Simulation summary

HSE06-D3(BJ) on r²SCAN+rVV10 geometries predicts that a parallel bilayer of GaSe-type InS on SnSe2 in AbC CaaC stacking (sites lettered from the bottom, anions in capitals, strained to a common lattice) (remark: not checked against measurements; sensitive to the layer spacing, which this method didn't relax) has an energy relative to AbC AbbA stacking of 127.20 meV per unit cell.

HSE06-D3(BJ) on r²SCAN+rVV10 geometries gives a bilayer of GaSe-type GaInS2 (S-In-Ga-S from the bottom) on SnS2 in AbC CaaC stacking (sites lettered from the bottom, anions in capitals, strained to a common lattice) (remark: not checked against measurements; sensitive to the layer spacing, which this method didn't relax) an energy relative to AbC AbbA stacking of 105.74 meV per unit cell.

HSE06-D3(BJ) on r²SCAN+rVV10 geometries gives a bilayer of GaSe-type Ga2SeTe (Te-Ga-Ga-Se from the bottom) on SnSe2 midway between AbC AbbA and AbC BccB stacking (sites lettered from the bottom, anions in capitals, strained to a common lattice) (remark: not checked against measurements; sensitive to the layer spacing, which this method didn't relax) an energy relative to AbC AbbA stacking of 34.85 meV per unit cell.